Calculated properties

crystal & case & functional & remark & effective U parameter (correlation energy) [eV] \\
\hline
interstitial molecular O2 in low-density amorphous InGaZnO4 (ρ = 5.24 g/cm³) & at a void-edge site hosting molecular O2 (S = 1) at q = 0, neither O coordinated to a metal & HSE06 (relaxed in HSE06) & a learned potential made the glass; not checked against measurements, and a related check on crystals missed; one site in one model & -0.10 \\